Formula & Case & Theory & Remark & Result \\
\hline
amorphous Si3N4 with 4.3 NH2 and 4.3 NH per nm² & etch step (*N)2(*NH)Si(NH2) + HF(g) + NH3(g) → (*N)2SiF(NH2)···*NH2 + NH3(g) (HF adding across the Si-N back bond (to *NH), with NH3 as the proton's relay), at the Si that starts bonded to N at 1.71, N at 1.71, N at 1.81 and N at 1.85 Å, 1.16 nm² cell & r²SCAN+rVV10 & one patch of a glass that a learned potential made; one site of one small amorphous model; other bonds change too; the saddle covers only a later part of the step; the surface is metastable, as it has a lower form & ΔE_ZPE, adsorbed reactant to TS 0.03 eV; zero-point vibrational energy (ZPVE) contribution to the transition state energy relative to isolated reactants 0.23 eV \\
nitrogen atom adsorbed on Al/Ni-terminated NiAl (110) at an Al(CH3) precoverage of 7.5 per nm² & supercell area of 0.94 nm² & optB88-vdW//rev-vdW-DF2 & the same calculation in rev-vdW-DF2 missed its lab check on clean surfaces & formation energy (reference species: NH3(g), H2(g)) 1.07 eV; adsorption energy relative to that on the clean surface (positive = destabilized) 0.75 eV \\
interstitial H near the interface of SiO2 on Si0.5Ge0.5(001) strained to Si & 0.6 Å into the amorphous SiO2 from interface 1, bonded to 2 Si at charge +1, bonded to 1 Si at charge -1 & HSE06 & one site in one model; its rebonding leaves an atom further out short of a bond; this method missed its lab check & +1/-1 CTL relative to the Si0.5Ge0.5 VBM 0.18 eV; depth of the (+1/-1) level below the Si0.5Ge0.5 conduction band minimum 0.56 eV; +1/-1 trap level above the valence band edge of amorphous SiO2 4.20 eV; EC − Et (+1/-1, a-SiO2) 3.27 eV \\
hcp Hf (30-32)[1-210] symmetric tilt grain boundary & - & PBEsol & not checked against measurements; may depend on the cell's size & W_sep 3.44 J/m^2 \\